| crystal | symmetry | case | functional | result |
|---|---|---|---|---|
| Al3AgAsPS2 | Pmc21, no. 26 | - | HSE06 hybrid DFT | theoretical least direct gap 2.77 eV |
| Pt3Nb | I4/mmm, no. 139 | (001) facet | r2SCAN meta-GGA | work function 4.63 eV |
| Ti2GaCsO6 | Immm, no. 71 | - | HSE06 hybrid DFT | theoretical least direct gap 4.73 eV |
| Na2C2O4 | P21/c | (100) surface | r2SCAN+rVV10 | surface energy 0.45 J/m2 |
| AlFe3Mn | P21/c, no. 14 | - | r2SCAN meta-GGA | energy of formation -0.09 eV/atom |
| WNbO4 | P-1, no. 2 | - | r2SCAN meta-GGA | bulk modulus 270 GPa |
| TiGe | Pnma, no. 62 | Vac(Ti)^{0} defect | r2SCAN meta-GGA | change of the net moment by a vacancy 0.00 μB |
| Os3NiY2Si4 | P-4m2, no. 115 | - | r2SCAN meta-GGA | energy of formation -0.79 eV/atom |